* equilibrium [WO3(OH)]⁻ + C3H6O3 ⇌ [WO2(C3H4O3)(OH)(H2O)]⁻ in aqueous solution, ligand, in any protonation state: L-lactate: r2SCAN-D4/SMD//B3LYP-D4 with no outer waters (remark: not checked against measurements, and ωB97M-V/SMD's mean absolute error on binding constants is 9.3 log units) log K value for the reaction at 25 °C 6.4
* ligand-exchange equilibrium [TeF3(OH)(H2O)] + HF ⇌ [TeF4(H2O)] + H2O in water: r2SCAN-D4/SMD//B3LYP-D4 with 12 explicit outer waters (remark: not checked against measurements, and ωB97M-V/SMD's mean absolute error on binding constants is 2.5 log units) log K value for the reaction at 25 °C -1.5
* the aqueous equilibrium [WO(OH)3(H2O)2] + C2H2O4 ⇌ [WO(C2O4)(OH)(H2O)2] + 2 H2O, ligand, in any protonation state: oxalate: ωB97M-V/SMD//B3LYP-D4 with no outer waters (remark: not checked against measurements, and ωB97M-V/SMD's mean absolute error on binding constants is 9.3 log units) log K value for the reaction at 25 °C 10.0, ΔG°_rxn(25 °C) -57.0 kJ/mol
* the aqueous equilibrium [VO2(OH)2]⁻ + C6H6O2 ⇌ [VO(C6H4O2)(OH)2(H2O)]⁻, ligand, in any protonation state: catecholate: ωB97M-V/SMD//B3LYP-D4 with no outer waters (remark: not checked against measurements, and ωB97M-V/SMD's mean absolute error on binding constants is 9.3 log units) log K value for the reaction at 25 °C -3.6, ΔG°_rxn(25 °C) 20.6 kJ/mol
* reaction of [Pt(OH)4(H2O)2] with C2H7NO in water to give [Pt(C2H6NO)(OH)3(H2O)] and 2 H2O, ligand, in any protonation state: ethanolamine: ωB97M-V/C-PCM//B3LYP-D4 with no outer waters (remark: not checked against measurements, and ωB97M-V/SMD's mean absolute error on binding constants is 9.3 log units) log K value for the reaction at 25 °C 17.0
* ligand-exchange equilibrium [Zr(OH)4(H2O)2] + C3H7NO2 ⇌ [Zr(C3H7NO2)(OH)4(H2O)] + H2O in water, ligand, in any protonation state: β-alaninate: r2SCAN-D4/SMD//B3LYP-D4 with no outer waters (remark: not checked against measurements, and ωB97M-V/SMD's mean absolute error on binding constants is 9.3 log units) log K value for the reaction at 25 °C 3.5
* ligand-exchange equilibrium [Ge(OH)4] + C9H7NO ⇌ [Ge(C9H6NO)(OH)3] + H2O in water, ligand, in any protonation state: 8-hydroxyquinolinate: DLPNO-CCSD(T)/CBS//B3LYP-D4 plus ωB97M-V/SMD solvation with no outer waters (remark: not checked against measurements, and ωB97M-V/SMD's mean absolute error on binding constants is 9.3 log units) log K value for the reaction at 25 °C 0.1
* addition of neutral C4H6O6 to [VO(OH)3] yielding [VO(C4H4O6)(OH)(H2O)2] in aqueous medium, ligand, in any protonation state: L-tartrate: ωB97M-V/SMD//B3LYP-D4 with no outer waters (remark: not checked against measurements, and ωB97M-V/SMD's mean absolute error on binding constants is 9.3 log units) log K value for the reaction at 25 °C -2.2, ΔG°_rxn(25 °C) 12.8 kJ/mol
* ligand-exchange equilibrium [WO2(C2HO4)(C2H2O4)(OH)(H2O)] + C2H2O4 ⇌ [WO2(C2HO4)2(C2H2O4)(H2O)] + H2O in water, ligand, in any protonation state: oxalate: ωB97M-V/SMD//B3LYP-D4 with 12 explicit outer waters (remark: not checked against measurements, and ωB97M-V/SMD's mean absolute error on binding constants is 2.5 log units; a species may have a lower form) log K value for the reaction at 25 °C -1.9, ΔG°_rxn(25 °C) 11.1 kJ/mol